First-principles data

1. BaRa2Sc3Si3H3 (space group R3): DFT (PBEsol) (remark: doubtful: it relaxed to a cell whose proportions differ from the given one's by over 8%) hole mass (harmonic mean over directions) 0.658 m_e
2. MnTiF6 (space group Fm-3m): r2SCAN meta-GGA hole mass (harmonic mean over directions) 1.520 m_e, largest spin moment on one atom 4.489 μB
3. LaYScAlO6 (space group R3), uniaxially strained by -1.5% along [11-20], zero transverse strain: r²SCAN+rVV10 (remark: doubtful) hole mass (harmonic mean over directions) 1.826 m_e
4. rutile SnO2 (space group P42/mnm), -2.25% biaxial strain in the (100) plane: DFT-LDA hole mass (harmonic mean over directions) 1.627 m_e, energy relative to the unstrained cell 7.904 meV/atom, mean in-plane stress, positive in tension -4.682 GPa
5. InAl4N4As (space group I-4): DFT (PBEsol) hole mass (harmonic mean over directions) 1.877 m_e, shear modulus (Hill average) 76.21 GPa, Young's modulus (Hill average) 195.4 GPa, elastic constant C11 223.8 GPa, elastic constant C12 96.34 GPa
6. Mg2RuH6 (space group Fm-3m), 12 GPa: r²SCAN-L (remark: doubtful) hole mass (harmonic mean over directions) 8.343 m_e
7. CIN (space group R3m): r²SCAN+D3(BJ) hole mass (harmonic mean over directions) 2.349 m_e
8. Sn2LaTaO6 (space group R-3): DFT (PBEsol) hole mass (harmonic mean over directions) 0.666 m_e, shear modulus (Hill average) 34.63 GPa, Young's modulus (Hill average) 90.66 GPa, elastic constant C11 137.5 GPa, elastic constant C12 94.95 GPa
9. SiO2 (space group P2_12_12_1), (010) biaxial strain, ε = -1%: r2SCAN meta-GGA hole mass (harmonic mean over directions) 1.919 m_e
10. SrS3 (space group Aea2), (001) biaxial strain, ε = -2.4%: GLLB-SC hole mass (harmonic mean over directions) 0.907 m_e
11. Pb4GaTaO8 (space group Cmmm): DFT (PBEsol) hole mass (harmonic mean over directions) 0.440 m_e, median energy of the optical transitions 5.347 eV
12. cinnabar (HgS), 0.5 GPa: TPSS hole mass (harmonic mean over directions) 0.870 m_e
13. CS2 (space group P4_2/mnm): rVV10 (remark: doubtful) hole mass (harmonic mean over directions) 1.029 m_e
14. C27H20OS2 (space group P-1): vdW-DF3-opt1 hole mass (harmonic mean over directions) 5.360 m_e
15. PbHgS2 (space group I-42d): r2SCAN meta-GGA (remark: doubtful) hole mass (harmonic mean over directions) 3.369 m_e
16. C5Cl3MnO5Sn (space group P2_1/c), (001) biaxial strain, ε = +2%: r2SCAN meta-GGA (remark: doubtful) hole mass (harmonic mean over directions) 8.235 m_e